Simulation summary

Compound	Space group	Case	Functional	Remark	Result
an O vacancy near the interface of SiO2 on Si0.75Ge0.25(001) strained to Si	-	0.7 Å into the amorphous SiO2 from interface 2, at a site bonded to 2 Si, Fermi level at the VBM of Si0.75Ge0.25, against O2 molecules	HISS	one site in one model; not checked against measurements	defect formation energy in charge state +2 7.73 eV; defect formation energy in charge state +1 7.54 eV; defect formation energy in charge state 0 6.03 eV
amorphous In-Ga-Zn oxide (In:Ga:Zn = 1:1:2)	-	O atom (bonded to 1 In and 3 Zn; 3.41 Å from the defect) at an O vacancy holding two H (charge +2; as one H on metal and a hydroxyl; the missing O was bonded to 1 In, 1 Ga and 2 Zn; nearest metals In at 2.0 Å, Zn at 2.2 Å, Zn at 2.4 Å, Ga at 2.6 Å and Zn at 3.5 Å)	r2SCAN	such values missed their lab check; a learned potential made the glass; includes a lasting rearrangement of the glass	¹⁷O quadrupolar coupling constant C_Q -3.09 MHz; EFG tensor asymmetry 0.46
clean (2×1)-reconstructed Si0.5Ge0.5(001) under −2.0% epitaxial strain, matched to Si	-	reaction Si2H6(g) → Si2H5* + H* (dissociative adsorption) at the two atoms of one dimer (bare Ge and bare Ge), surface supercell of 2.36 nm²	RPBE//r²SCAN+rVV10	r2SCAN+rVV10 missed its lab check on barriers; one random arrangement of the alloy	energy barrier measured from the adsorbed state 0.60 eV; ΔETS with reactants at infinite separation as reference 0.80 eV; reverse activation energy 1.54 eV; Ea,overall (largest energy increase from any state to a later one) 0.80 eV
amorphous In-Ga-O with In:Ga = 2:1	-	In atom (with a share of the trapped electrons; neighbours O at 2.14, 2.19, 2.31 and 2.36 Å; nearest metal In at 2.84 Å; 1.7 Å from the defect) at an O vacancy (charge 0; the missing O was bonded to 2 In and 1 Ga; nearest metals In at 1.7 Å, In at 1.7 Å, Ga at 2.6 Å, Ga at 3.1 Å and Ga at 3.3 Å)	r2SCAN	a learned potential made the glass; it may ionize in a larger cell	increase in s-electron count within the atomic sphere relative to the same atom without the defect 0.15
Au5 cluster on Ti(0001)	-	lowest-energy structure found, unreacted with the surface	RPBE	the same calculation in r2SCAN+rVV10 missed its lab check; the slab's magnetism may be an artefact	Eb/n relative to isolated adatoms (positive = attractive) -0.04 eV; adatom detachment energy (one atom, final state an isolated adatom) -0.25 eV; formation energy per atom with respect to bulk metal -1.14 eV; per-atom atomisation energy of the adsorbed cluster into gas-phase atoms, leaving the clean slab 3.60 eV; fragmentation energy into adsorbed clusters of 3 and 2 atoms -0.11 eV
the gas-phase reaction CoCl2(CO) → CoCl2 + CO	-	-	r²SCAN-D4//PBE0-D3(BJ)	this method missed its lab check; a ground state's spin is unsure	BDE_298 60.4 kJ mol⁻¹
amorphous Ga-Zn oxide (Ga:Zn = 2:1)	-	O atom (neighbours Ga at 1.90 Å (which has 5 O), Ga at 1.91 Å (3 O), Zn at 1.95 Å (4 O); 2.38 Å from the defect) at an O vacancy holding one H (charge -1; as H on metal; the missing O was bonded to 2 Ga and 1 Zn; nearest metals Ga at 1.4 Å, Zn at 1.5 Å, Ga at 2.1 Å, Zn at 3.1 Å and Ga at 3.3 Å)	r2SCAN	such values missed their lab check; a learned potential made the glass; metals trap two of the electrons, and in HSE06 such forms are almost never as stable as charge +1	¹⁷O quadrupolar coupling constant C_Q 6.11 MHz; EFG tensor asymmetry 0.10
reaction HCl* → Cl* + H* on Co/Si-terminated CoSi(100) precovered with 8.5 Cl per nm²	-	A = 1.17 nm²	rev-vdW-DF2	this method missed its lab check on clean surfaces' barriers; the surface itself rearranges; it binds differently on the clean surface	ETS(covered) − ETS(clean), both relative to the gas phase 0.96 eV
In–P bond cleavage in In(OH)2(H2O)-PH2 (a cluster model of InP) by OH⁻ in aqueous solution	-	extra explicit H2O: 3, etchant: 1 mol/L, reaction type: hydrolysis	ωB97M-V/SMD//B3LYP-D4	this method missed its lab check; includes the metal's uptake of water; the metal may hold too few waters	Eel(reactant complex) − Eel(separated reactants) -119.1 kJ mol⁻¹; electronic energy of the first transition state relative to the separated reactants (In-O forms and In-P breaks) 5.6 kJ/mol; electronic energy of the intermediate relative to the separated reactants (with the bond broken and no new group other than water on the metal) -4.9 kJ/mol; electronic energy of the second saddle point (H transfer) relative to the separated-reactant asymptote 3.9 kJ mol⁻¹; electronic energy of the exit-channel complex relative to the separated-reactant asymptote -69.6 kJ mol⁻¹
amorphous In-Zn-O with In:Zn = 1:1	-	In atom (neighbours O at 2.11, 2.16, 2.19, 2.20, 2.26 and 2.37 Å; nearest metal Zn at 2.92 Å; 5.16 Å from the defect) at an O vacancy (charge +1; the missing O was bonded to 2 In and 2 Zn; nearest metals Zn at 1.9 Å, In at 2.0 Å, In at 2.1 Å, Zn at 2.3 Å and Zn at 3.1 Å)	LAK on r²SCAN geometries	not checked against measurements; a learned potential made the glass; it may ionize in a larger cell; the isotropic part lacks core polarization; this form is never the stable one in HSE06	¹¹⁵In isotropic hyperfine coupling constant 73.0 MHz; weakest principal hyperfine coupling to the indium-115 nucleus 71.0 MHz; ¹¹⁵In HFCC (intermediate-magnitude principal component) 71.0 MHz; ¹¹⁵In A-tensor principal value (largest by absolute value) 76.0 MHz
unsupported 6-cation-layer ZrO2 (-111) slab cleaved from the monoclinic P21/c phase	-	bare, doped with 2 N for O and 1 O vacancy per 44 Å² cell, dopants in the second cation layer	r²SCAN+rVV10	this method missed its lab check	dopant segregation energy ΔE_seg from the middle of the film (negative when favoured) -0.150 eV per N
alpha-Ga2O3	R-3c	Zr on Ga's site	DD-RSH-CAM	this method missed its lab check	highest stable defect charge state 1 e; lower end of the stable charge-state range 0.00 e
tetragonal (P42/nmc) HfO2 with Ca on 3.12% of the cation sites and compensating vacancies on 1.56% of the O sites	-	clamped to the polar phase's (001) plane at 0% biaxial strain, in its own lowest orientation, one quasi-random Hf31CaO63 cell	HSE06 on r²SCAN+rVV10 geometries	not checked against measurements	theoretical bandgap (counting any defect levels) 5.81 eV
an isolated pair of neutral Fe and Xe atoms	-	lowest electronic state found	scalar-relativistic r²SCAN	-	highest occupied molecular orbital (HOMO) energy at r = 2.2 Å -3.76 eV; highest occupied molecular orbital (HOMO) energy at r = 2.4 Å -3.62 eV; highest occupied molecular orbital (HOMO) energy at r = 2.6 Å -3.62 eV; highest occupied molecular orbital (HOMO) energy at r = 2.8 Å -3.75 eV; highest occupied molecular orbital (HOMO) energy at r = 3 Å -3.90 eV; highest occupied molecular orbital (HOMO) energy at r = 3.25 Å -4.07 eV
an isolated pair of neutral Ca and Pb atoms	-	lowest electronic state found, relative to the separate atoms	scalar-relativistic MP2	not checked against measurements; lacks spin-orbit coupling, which matters here	interatomic potential energy U(r) at r = 1 Å 193.7 eV; interatomic potential energy U(r) at r = 1.1 Å 130.9 eV; interatomic potential energy U(r) at r = 1.2 Å 89.81 eV; interatomic potential energy U(r) at r = 1.3 Å 62.11 eV; interatomic potential energy U(r) at r = 1.4 Å 43.16 eV; interatomic potential energy U(r) at r = 1.5 Å 30.10 eV
gaseous Sn(OtBu)4	-	name: tetrakis(tert-butoxo)tin	binary-encounter-Bethe (BEB) theory on Hartree-Fock orbitals with an ωB97M-V threshold	not checked against measurements	total electron-impact ionization cross section at the peak 50.4 Å²; electron energy at the peak of the ionisation cross section 80 eV
interstitial H at the (112)[1-10] symmetric tilt grain boundary in C11b MoSi2	-	solute concentration per unit boundary area: 4.89 nm⁻²	r2SCAN	-	shortest hydrogen-molybdenum distance 1.90 Å; shortest hydrogen-silicon distance 2.31 Å; Bader-analysis charge state of the hydrogen solute (negative = electrons gained) -0.29 e; normal expansion relative to the clean grain boundary 0.03 Å
short-circuited Pt(111)/wurtzite AlN(0001)/Pt(111) capacitor	-	8 cation layers thick, fcc Pt strained to match the film, abrupt interfaces, single domain	r²SCAN+rVV10	not checked against measurements	lower principal value of the electrode's lattice-mismatch strain when fitted to the film (positive if stretched) -3.5 %; max. principal electrode strain for lattice matching to the film (tensile > 0) -3.5 %
Al	Fm-3m, No. 225	Mg_Al + O_i defect complex, 108-atom host supercell	PBEsol on rescaled r²SCAN geometries	not checked against measurements; takes r2SCAN's k-mesh correction, which is too large for this functional; only an order of magnitude, with no vibrational entropy	common logarithm of the equilibrium pair formation constant at 100 °C (pairs over the product of unbound solutes, each normalised per host atom, at infinite dilution) 3.2; common logarithm of the equilibrium pair formation constant at 400 °C (pairs over the product of unbound solutes, each normalised per host atom, at infinite dilution) 2.1
Pt2Si	I4/mmm	jump of one host Pt atom into a neighboring Pt vacancy, 2.98 Å jump with fractional vector 0, 0, -0.5	PBEsol + a wind-force scattering model	the same calculation in r2SCAN missed its lab check; the scattering model may not suit this case; the calculated sign isn't robust; its sign is often wrong in transition metals; the jump passes through an intermediate minimum	electromigration wind-force coefficient K, Z*_wind × ρ, with j parallel to the jump vector (negative = force in the direction of electron flow) 12 micro-ohm cm
RhAl	Pm-3m	free-standing 2.32 nm thick (110) film, 11 atomic layers, 300 K, current along [1-10]	RPBE on rescaled r²SCAN geometries	not checked against measurements	width-normalized ballistic conductance 10.7 G₀/nm; ballistic conductance per unit cross-sectional area 0.354 ×10¹⁵ S/m²; bulk-normalized ballistic conductance per area 0.843; (σ/τ)/(σ/τ)_bulk at equal constant τ 0.739
clean Pt(111) single-crystal surface	-	ordered monolayer of the thiol C12H10S (R-SH → RS* + ½ H2, R = biphenyl-4-yl), packing density 4.28 molecules/nm², 2 per supercell	optB88-vdW on rev-vdW-DF2 geometries	not checked against measurements	energy of reaction per attached molecule starting from the unfunctionalised substrate and the gas (negative if downhill) -2.18 eV
amorphous In-Ga-Zn oxide (In:Ga:Zn = 3:1:1)	-	O atom (bonded to 1 In, 1 Ga and 1 Zn; 3.72 Å from the defect) at an O vacancy (charge 0; the missing O was bonded to 2 In and 2 Zn; nearest metals In at 1.7 Å, Zn at 2.1 Å, In at 2.2 Å, Zn at 2.6 Å and Ga at 3.2 Å)	r2SCAN	not checked against measurements; a learned potential made the glass; with the core hole its sign may differ	initial-state contribution to the O 1s binding energy shift from the average over O atoms in the defect-free film 0.37 eV; initial-state ΔBE(O 1s) vs. the same atom without the defect -0.02 eV
an extra O atom in amorphous Ta50N32O18	-	in one cell, at the most stable site, with nearby atoms Ta 1.95, Ta 2.05, Ta 2.19, Ta 2.44 Å away, without zero-point energy	r2SCAN	not checked against measurements; a learned potential made the glass	ΔE_sol per atom from triplet O2(g) at the lowest-energy site -4.02 eV
gaseous B(SiMe3)Cl2	-	name: dichloro(trimethylsilyl)borane	PBE0-D3(BJ)//ωB97X-D3(BJ)	not checked against measurements	IE_v 9.44 eV; adiabatic IP 8.60 eV; vertical electron affinity EA_v 0.29 eV; electron affinity (adiabatic) 0.68 eV; E(neutral) − E(anion) at the anion's equilibrium geometry 1.22 eV
rutile-phase TiO2 containing 1 Sr in place of Ti and 1 vacant O site per 8 formula units	-	lowest-energy configuration in the search, zero-stress geometry, symmetry Cm, a ≤ b along the parent rutile axes	PBEsol on r²SCAN+rVV10 geometries	not checked against measurements	a-axis Born effective charge averaged over the O atoms -2.51 e; mean Born effective charge Z*bb of O -2.51 e; mean Born effective charge Z*cc of O -2.89 e
dissociation of GeBr2⁻ into GeBr and Br⁻ in the gas phase	-	-	ωB97M-V//ωB97X-D3(BJ)	not checked against measurements	ΔE_diss(0 K) 1.72 eV
surface decomposition of AlCl4* to AlCl3* + Cl* on the Al termination of RuAl(100)	-	-	RPBE//rev-vdW-DF2	this method puts whole depositions too far uphill	reaction energy relative to isolated adsorbed species, without coadsorbate interactions -0.18 eV
single Br-for-Nb substitution 3.3 Å under the terminating Si plane of NbSi2(10-12)	-	bromine relaxes away from the ideal site	rev-vdW-DF2	this method missed its lab check on pure metals; a host atom moved far off its site; metastable, as a structure with a displaced host atom lies over 1 eV lower	substitutional formation energy E_f (μ_Br from gaseous HBr minus 1/2 H2, μ_Nb from bulk solid Nb) 5.09 eV
bare TiN(100)	-	reaction RuCp2 → C10H9Ru* + H* (by C-H scission, with the H going to the surface's N; RuCp2 = bis(cyclopentadienyl)ruthenium) at a full inhibitor layer of bis(dimethylamino)dimethylsilane (bound by SiMe2(NMe2)2 → SiC4H12N* + C2H6N*; 1.1 per nm²), 1.78 nm² cell, gas at 10 Pa	transition-state theory on r²SCAN+rVV10	not checked against measurements; its electronic state is in doubt; with estimated vibrations	lg(A/s⁻¹) for the forward reaction of the adsorbed reactant, T = 250 °C 12.8; log k (base 10, k in s⁻¹) for the surface reaction from the adsorbed state at 250 °C -0.5
amorphous SiO2 with 4.1×10¹⁴ OH/cm²	-	reaction OH* + iPrOH → OiPr* + H2O (iPrOH = isopropanol), at a gas pressure of 10 Pa, in a 1.45 nm² simulation cell	transition-state theory on ωB97M-V//r²SCAN+rVV10	r2SCAN+rVV10 missed its lab check on sticking probabilities; one patch of a glass that a learned potential made; the slab has a lower form	Arrhenius activation energy at 250 °C, relative to the adsorbed state 1.44 eV; log k (base 10, k in s⁻¹) for the surface reaction from the adsorbed state at 250 °C -2.3; log10(k_−1/s⁻¹) for the reverse step at 250 °C 3.9; decadic logarithm of the reaction probability per incident molecule at 250 °C -10.3
gaseous CS	-	name: carbon monosulfide	PBE0-D3(BJ)//ωB97X-D3(BJ)	not checked against measurements	electron affinity (adiabatic) 0.29 eV; E(neutral) − E(anion) at the anion's equilibrium geometry 0.45 eV